With r2SCAN meta-GGA, we obtain for an O atom (bonded to 2 Ga and 1 Zn; 2.29 Å from the defect) at an O vacancy holding one H (charge +1; as H on metal; the missing O was bonded to 1 Ga and 3 Zn; nearest metals Zn at 1.7 Å, Zn at 2.0 Å, Ga at 2.1 Å, Zn at 2.9 Å and Ga at 3.4 Å) in a-GaZnO (Ga:Zn = 1:1) (remark: not checked against measurements; a learned potential made the glass; without the cell's charged background, about 0.2 eV higher per unit of positive charge; with the core hole its sign may differ) an initial-state contribution to the O 1s binding energy shift from the average over O atoms in the defect-free film of -0.12 eV and an initial-state O 1s core-level shift (CLS) from the same atom's binding energy in the pristine structure of 0.41 eV.